MACE-MPA-0 (machine-learned potential) run on hexagonal GdCuO2 (P63/mmc), -3% biaxial strain in the (0001) plane, other dimensions held finished: energy relative to the unstrained cell = 23.64 meV/atom, mean in-plane stress, positive in tension = -8.136 GPa
PET-OMat-S (machine-learned potential) run on tetragonal Mn3Pt2 (P4/mmm), +2% uniaxial strain along [100] (remark: not the ground state) finished: energy relative to the unstrained cell = 1.926 meV/atom, uniaxial stress, positive in tension = 2.027 GPa
optPBE-vdW run on RuIn3 (P42/mnm), +2% biaxial strain in the (110) plane, other dimensions held finished: energy relative to the unstrained cell = 9.853 meV/atom, mean in-plane stress, positive in tension = 3.294 GPa
vdW-DF3-opt1 run on CaTe (P63/mmc), +1.5% uniaxial strain along [1-100] finished: energy relative to the unstrained cell = 1.178 meV/atom, uniaxial stress, positive in tension = 0.803 GPa
optB86b-vdW run on thortveitite-type Sc2Si2O7, +1% uniaxial strain along [001], other dimensions held finished: energy relative to the unstrained cell = 0.704 meV/atom, uniaxial stress, positive in tension = 2.441 GPa
r2SCAN+rVV10 run on monoclinic PtSnSeS2 (C2/m), -2.25% biaxial strain in the (010) plane finished: energy relative to the unstrained cell = 3.811 meV/atom, mean in-plane stress, positive in tension = -1.179 GPa
PET-OMat-S (machine-learned potential) run on trigonal Cu2Al3 (P-3m1), +3.6% shear strain between [11-20] and [0001] finished: energy relative to the unstrained cell = 2.129 meV/atom, shear stress = 1.293 GPa
r2SCAN+rVV10 run on rhombohedral ScInSb2S6 (R3m), +3% biaxial strain in the (0001) plane finished: energy relative to the unstrained cell = 16.28 meV/atom, mean in-plane stress, positive in tension = 3.633 GPa
WC run on rhombohedral CdZn3Se2Te2 (R3m), +2.25% uniaxial strain along [11-20] finished: energy relative to the unstrained cell = 2.015 meV/atom, uniaxial stress, positive in tension = 1.061 GPa
PET-OMat-S (machine-learned potential) run on TiAl3-type Pd3In (I4/mmm), +0.75% uniaxial strain along [110] finished: energy relative to the unstrained cell = 0.248 meV/atom, uniaxial stress, positive in tension = 0.624 GPa
PET-OMat-S (machine-learned potential) run on TiIr7 (Fm-3m), +2% biaxial strain in the (001) plane, other dimensions held finished: energy relative to the unstrained cell = 24.38 meV/atom, mean in-plane stress, positive in tension = 12.84 GPa
r2SCAN+D3(BJ) run on cubic Ba4O3 (P-43m), +3.6% biaxial strain in the (111) plane, other dimensions held finished: energy relative to the unstrained cell = 18.99 meV/atom, mean in-plane stress, positive in tension = 2.515 GPa